Calculated properties

rVV10 run on GaIn3Se3S [Cm] finished: bulk modulus = 29 GPa
SevenNet-0 (machine-learned potential) run on CoNi2 [I4/mmm] finished: bulk modulus = 200 GPa
BEEF-vdW run on IrTaSi [F-43m] finished: bulk modulus = 210 GPa
HSE03 run on ZrZnCuIn [F-43m] finished: bulk modulus = 106 GPa
PET-MAD-S 1.6 (machine-learned potential) run on Li8PoTe3 [Pm-3m] finished: bulk modulus = 26 GPa
PET-MAD-S 1.6 (machine-learned potential) run on AgIn2PS2 [I-4m2] finished: bulk modulus = 57 GPa
DFT-PBEsol run on IrCoSc8 [P-1] finished: bulk modulus = 68 GPa
DFT-PBEsol run on TaHfNbC3 [Imm2] finished: bulk modulus = 305 GPa
DFT-PBEsol run on CuNiCo4 [F-43m] finished: bulk modulus = 199 GPa
hybrid DFT (HSE06) run on Mg2Rb2H4ClF [I4/mmm] finished: bulk modulus = 40 GPa
DFT-PBEsol run on AgLiZr [P4/nmm] finished: bulk modulus = 56 GPa
DFT-PBEsol run on In5AlFe4Mn2 [I4/mmm] finished: bulk modulus = 102 GPa
MACE-MPA-0 (machine-learned potential) run on AuLiZn6Pt4 [I4/mmm] finished: bulk modulus = 120 GPa
PET-OMAD-S (machine-learned potential) run on CdGa2O4 [P-42m] finished: bulk modulus = 95 GPa
GFN1-xTB (tight binding) run on Al4Ga2P5As [P3m1] finished: bulk modulus = 64 GPa
DFT-PBEsol run on FrRbCuAgTe2 [C2/m] finished: bulk modulus = 30 GPa
DFT-PBEsol run on Pt3K2Se4 [Fmmm] finished: bulk modulus = 23 GPa
DFT (r2SCAN) run on Zr2FeZn [P4/mmm] finished: bulk modulus = 108 GPa
DFT-PBEsol run on ordered W0.75Mo0.25Si2 [P4/mmm] finished: bulk modulus = 229 GPa
PET-MAD-S 1.6 (machine-learned potential) run on Zr3Mg [Cmcm] finished: bulk modulus = 69 GPa
PET-OMAD-S (machine-learned potential) run on Na2Cs [P63/mmc] finished: bulk modulus = 4 GPa
DFT (LDA) run on CdHg2SeTe2 [I-4m2] finished: bulk modulus = 49 GPa
DFT-PBEsol run on La2MgSiO6 [C2/m] finished: bulk modulus = 176 GPa
PET-OMAD-S (machine-learned potential) run on V3Ti2C4 [C2/m] finished: bulk modulus = 226 GPa